Within hybrid DFT (HSE06), the Cu_Si defect in quartz (silica) [P3221] (charge -1, spin 1, about C2 symmetry, nucleus: O with 1 Si at 1.58 Å and 1 Cu at 1.81 Å, 1.81 Å from the atom with the most spin, mean of 2 alike) is found to have a net p spin on the atom (in its PAW sphere) of 0.131 electrons.
Within hybrid DFT (HSE06), the Mo_i defect in m-hafnium oxide (charge +3, spin 1/2, about C1 symmetry, nucleus: O with 1 Mo at 2.09 Å, 3 Hf at 2.10 to 2.28 Å and 1 O at 2.40 Å, 2.09 Å from the atom with the most spin) is found to have a net p spin on the atom (in its PAW sphere) of 0.013 electrons.